O9P4 (R-3c) by an optimally tuned hybrid (PBE-based) → excess of the minimum direct energy gap over E_g as predicted by the optimally tuned hybrid 0.08 eV, tuned fraction of short-range exact exchange 43.5 %, Wannier function spread (tuning orbital) 1.87 Å²
wurtzite BeO (P63mc) by an optimally tuned hybrid (PBE-based) → excess of the minimum direct energy gap over E_g as predicted by the optimally tuned hybrid 0.00 eV, tuned fraction of short-range exact exchange 36.7 %, Wannier function spread (tuning orbital) 0.81 Å²